DFT results

When the reaction TiI4 → TiI3* + I* at a full inhibitor layer of aniline (bound by aniline → C6H6N* + ½ H2; 4.5 per nm²) on clean TiN(100) (slab cell with a surface area of 1.78 nm²) is calculated with r2SCAN+rVV10 (remark: an unconfirmed saddle), the reacting Ti-I distance at the transition state (shorter of two) is 3.17 Å and the reacting Ti-I distance at the transition state (longer of two) is 3.35 Å. We ran transition-state theory on rev-vdW-DF2//r2SCAN+rVV10 on (cyclopentadienyl)tris(dimethylamido)hafnium adsorbed on chlorinated monoclinic HfO<sub>2</sub>(-111) surface with 2.3 terminal and 6.9 bridging Cl atoms per nm² (slab cell with a surface area of 1.31 nm²) (remark: not checked against measurements; includes the strain of a crowded layer) and found that its log10 of the rate constant of molecular desorption in s⁻¹ (150 °C) is 12.4. When the reaction Hf(NMe2)4 → C8H23HfN4* + H* (by C-H scission; Hf(NMe2)4 = tetrakis(dimethylamido)hafnium) at a full inhibitor layer of butyltrihydroxysilane (bound by Si(nBu)(OH)3 → SiC4H11O3* + ½ H2; 5.4 per nm²), less one molecule per cell, on bare tungsten(110) (1.48 nm² slab cell, gas phase at 10 Pa) is calculated with transition-state theory on optB88-vdW//r2SCAN+rVV10 (remark: not checked against measurements; from a constrained structure, not a true saddle; the final products' energy is unknown; the reference layer relaxed to a lower form; with estimated vibrations), the log10 of the net rate per site in s⁻¹, ignoring competing reactions (150 °C) is -60.0, the log10 of the net rate per site in s⁻¹, ignoring competing reactions (250 °C) is -49.8 and the log10 of the net rate per site in s⁻¹, ignoring competing reactions (350 °C) is -42.9. We ran HSE06-D3(BJ)//r2SCAN+rVV10 on the reaction RuCpEt(CO)2 → Ru(C5H5)Et(CO)* + CO (RuCpEt(CO)2 = dicarbonyl(cyclopentadienyl)(ethyl)ruthenium) at a full inhibitor layer of bis(dimethylamino)dimethylsilane (bound by SiMe2(NMe2)2 + H* → SiC4H12N* + C2H7N; 2.1 per nm²) on amorphous SiO<sub>2</sub> film surface with an areal OH density of 4.1/nm² (slab cell with a surface area of 1.45 nm²) (remark: not checked against measurements; from a constrained structure, not a true saddle; one patch of a glass that a learned potential made; the slab has a lower form) and found that its transition-state energy (relative to the separated reactants) is 2.09 eV, its activation barrier (from the adsorbed state) is 2.89 eV and its shift of the transition-state energy by the inhibitor (inhibited less uninhibited surface, each at its best site) is 0.79 eV. When the reaction Ru(tmm)(CO)3 → Ru(tmm)(CO)2* + CO* (Ru(tmm)(CO)3 = tricarbonyl(trimethylenemethane)ruthenium) at a full inhibitor layer of 1,3-diisopropylimidazol-2-ylidene (bound by IiPr → IiPr*; 1.3 per nm²) on bare copper(111) (slab cell with a surface area of 1.48 nm²) is calculated with r2SCAN+rVV10 (remark: not checked against measurements; the inhibitors move aside, over an unknown barrier), the reaction energy (from the separated reactants to the adsorbed products) is -0.60 eV. We ran transition-state theory on rev-vdW-DF2//r2SCAN+rVV10 on the reaction HfCp(NMe2)3 → C11H22HfN3* + H* (by C-H scission; HfCp(NMe2)3 = (cyclopentadienyl)tris(dimethylamido)hafnium) at a full inhibitor layer of 1-octanethiol (bound by OctSH → C8H17S* + ½ H2; 5.7 per nm²) on bare ruthenium(0001) (1.57 nm² slab cell, gas phase at 10 Pa) (remark: not checked against measurements; from a constrained structure, not a true saddle; the inhibitors move aside, over an unknown barrier; with estimated vibrations) and found that its Arrhenius activation energy of the reaction from the adsorbed state (250 °C) is 8.08 eV, its log10 of the rate constant of the reaction from the adsorbed state in s⁻¹ (250 °C) is -69.5 and its log10 of the reaction probability per collision (250 °C) is -85.4. We ran HSE06-D3(BJ)//r2SCAN+rVV10 with a ωB97M-V cluster correction on the reaction Si-H* + RuCp2 → Si-Ru(C5H5)* + CpH (RuCp2 = bis(cyclopentadienyl)ruthenium) on Si(110) surface with each topmost Si atom capped by one hydrogen atom (slab cell with a surface area of 1.25 nm²) (remark: not checked against measurements; other bonds change too) and found that its reaction energy (from the separated reactants to the separated products) is 1.32 eV. When the reaction MoO2Br2 → MoO2Br* + Br* at a full inhibitor layer of butanethiol (bound by BuSH → C4H9S* + ½ H2; 5.9 per nm²) on bare molybdenum(110) (slab cell with a surface area of 1.54 nm²) is calculated with rev-vdW-DF2//r2SCAN+rVV10 (remark: not checked against measurements; other bonds change too; the inhibitors move aside, over an unknown barrier), the reaction energy (from the separated reactants to the adsorbed products) is -2.04 eV. When the reaction MoF6 → MoF5* + F* (opening one of the surface's Si-Ge bonds) on Si<sub>0.5</sub>Ge<sub>0.5</sub>(100)-(2×1) slab with one H adsorbed on each atom of the surface dimers (slab cell with a surface area of 1.22 nm²) is calculated with rev-vdW-DF2//r2SCAN+rVV10 (remark: not checked against measurements; one random arrangement of the alloy), the reaction energy (from the separated reactants to the adsorbed products) is -0.44 eV.